Task: estimate the r2SCAN meta-GGA result for ScZr2AgN (#123).
Answer: optical absorption per unit volume of a small spherical particle in water between 400 and 700 nm 16 μm²/μm³ and optical absorption per unit volume of a small spherical particle in water between 700 and 1350 nm 5.7 μm²/μm³